Simulation summary

Task: estimate the MACE-MPA-0 (machine-learned potential) result for SSe2TeZn4 (R3m, No. 160).
Answer: stiffness matrix element C44 20.16 GPa, Poisson's ratio from the Hill-averaged bulk and shear moduli 0.303, longitudinal sound velocity v_l (polycrystalline) 4.113 km s⁻¹, aggregate shear-wave velocity V_S 2.187 km s⁻¹ and Debye temperature Θ_D from the average sound velocity 251.2 K

Task: estimate the PET-OMAD-S (machine-learned potential) result for InSe2V (P-6m2, No. 187).
Answer: stiffness matrix element C44 2.61 GPa, Poisson's ratio from the Hill-averaged bulk and shear moduli 0.381, longitudinal sound velocity v_l (polycrystalline) 3.395 km s⁻¹, aggregate shear-wave velocity V_S 1.490 km s⁻¹ and Debye temperature Θ_D from the average sound velocity 182.1 K

Task: estimate the PET-OMat-S (machine-learned potential) result for InNiO3 (R3c, No. 161).
Answer: stiffness matrix element C44 52.02 GPa, Poisson's ratio from the Hill-averaged bulk and shear moduli 0.320, longitudinal sound velocity v_l (polycrystalline) 5.529 km s⁻¹, aggregate shear-wave velocity V_S 2.847 km s⁻¹ and Debye temperature Θ_D from the average sound velocity 424.0 K

Q: What does MACE-MPA-0 (machine-learned potential) give for AsCr3Hf3P2 (P-62m, No. 189)?
A: The stiffness matrix element C44 is 105.1 GPa, the highest Γ-point phonon frequency of the simulation cell is 309.7 cm^-1, the mixing energy relative to HfCrP and HfCrAs in the P-62m structure is 51.49 meV per atom, the Poisson's ratio from the Hill-averaged bulk and shear moduli is 0.311, the longitudinal sound velocity v_l (polycrystalline) is 5.137 km s⁻¹ and the aggregate shear-wave velocity V_S is 2.692 km s⁻¹.

Task: estimate the PET-OMAD-S (machine-learned potential) result for WS3 (P4/nmm).
Answer: stiffness matrix element C44 0.85 GPa and Poisson's ratio from the Hill-averaged bulk and shear moduli 0.281

Measurements on La2O3 (P-3m1) find a Debye temperature of 433 K.
Q: What does PBEsol give for hexagonal La2O3 (P-3m1)?
A: The stiffness matrix element C44 is 64.19 GPa, the Poisson's ratio from the Hill-averaged bulk and shear moduli is 0.342, the longitudinal sound velocity v_l (polycrystalline) is 5.178 km s⁻¹, the aggregate shear-wave velocity V_S is 2.538 km s⁻¹ and the Debye temperature Θ_D from the average sound velocity is 337.0 K.

Task: estimate the SevenNet-0 (machine-learned potential) result for AuBa2Sb (P4/mmm, No. 123).
Answer: stiffness matrix element C44 8.29 GPa and Poisson's ratio from the Hill-averaged bulk and shear moduli 0.361

Q: What does r2SCAN give for Ga2S2Se (I4_1md, No. 109)?
A: The stiffness matrix element C44 is 24.02 GPa, the Poisson's ratio from the Hill-averaged bulk and shear moduli is 0.216, the longitudinal sound velocity v_l (polycrystalline) is 4.048 km s⁻¹, the aggregate shear-wave velocity V_S is 2.436 km s⁻¹ and the Debye temperature Θ_D from the average sound velocity is 274.5 K.

Q: What does PET-OMat-S (machine-learned potential) give for AgTe2Y (P-42_1m, No. 113)?
A: The stiffness matrix element C44 is 22.55 GPa, the Poisson's ratio from the Hill-averaged bulk and shear moduli is 0.278, the longitudinal sound velocity v_l (polycrystalline) is 3.213 km s⁻¹, the aggregate shear-wave velocity V_S is 1.783 km s⁻¹ and the Debye temperature Θ_D from the average sound velocity is 190.5 K.

Q: What does HSE06 give for CaO6PbSrZr (R3, No. 146)?
A: The stiffness matrix element C44 is 69.35 GPa, the highest Γ-point phonon frequency of the simulation cell is 729.2 cm^-1, the mixing energy relative to Ca2ZrPbO6 and Sr2ZrPbO6 in the R3 structure is 10.14 meV per atom, the Poisson's ratio from the Hill-averaged bulk and shear moduli is 0.291, the longitudinal sound velocity v_l (polycrystalline) is 6.116 km s⁻¹ and the aggregate shear-wave velocity V_S is 3.320 km s⁻¹.

Q: What does MEAM (force field) give for Al5Co4Ni (P4/mmm, No. 123)?
A: The stiffness matrix element C44 is 132.9 GPa, the Poisson's ratio from the Hill-averaged bulk and shear moduli is 0.245, the longitudinal sound velocity v_l (polycrystalline) is 6.949 km s⁻¹, the aggregate shear-wave velocity V_S is 4.038 km s⁻¹ and the Debye temperature Θ_D from the average sound velocity is 586.6 K.

Q: What does MACE-MPA-0 (machine-learned potential) give for AlMg2NaS4 (I-42m, No. 121)?
A: The stiffness matrix element C44 is 29.17 GPa, the Poisson's ratio from the Hill-averaged bulk and shear moduli is 0.352, the longitudinal sound velocity v_l (polycrystalline) is 5.783 km s⁻¹, the aggregate shear-wave velocity V_S is 2.763 km s⁻¹ and the Debye temperature Θ_D from the average sound velocity is 325.1 K.

Q: What does PBEsol give for TlSe-type GaInTe2 (I4/mcm, No. 140)?
A: The stiffness matrix element C44 is 21.90 GPa, the Poisson's ratio from the Hill-averaged bulk and shear moduli is 0.237, the longitudinal sound velocity v_l (polycrystalline) is 2.957 km s⁻¹, the aggregate shear-wave velocity V_S is 1.736 km s⁻¹ and the Debye temperature Θ_D from the average sound velocity is 188.0 K.

Q: What does CAM-B3LYP give for NaLiMgCoF6 (R3)?
A: The stiffness matrix element C44 is 41.20 GPa, the highest Γ-point phonon frequency of the simulation cell is 505.2 cm^-1, the highest spin moment of any atom is 2.730 μB, the mixing energy relative to Li2MgCoF6 and Na2MgCoF6 in the R3 structure is 13.90 meV per atom, the Poisson's ratio from the Hill-averaged bulk and shear moduli is 0.294 and the longitudinal sound velocity v_l (polycrystalline) is 6.213 km s⁻¹.

Task: estimate the PET-OMat-S (machine-learned potential) result for AuCMn2 (R-3m, No. 166).
Answer: stiffness matrix element C44 55.23 GPa and Poisson's ratio from the Hill-averaged bulk and shear moduli 0.333

Experiment gives CdO3Sn (perovskite structure, Pnma) a longitudinal speed of sound of 6.33 km/s (polycrystal) and a transverse speed of sound of 3.38 km/s (polycrystal).
Task: estimate the SevenNet-0 (machine-learned potential) result for CdO3Sn (R3c, No. 161).
Answer: stiffness matrix element C44 64.10 GPa, Poisson's ratio from the Hill-averaged bulk and shear moduli 0.314, longitudinal sound velocity v_l (polycrystalline) 5.708 km s⁻¹, aggregate shear-wave velocity V_S 2.973 km s⁻¹ and Debye temperature Θ_D from the average sound velocity 420.9 K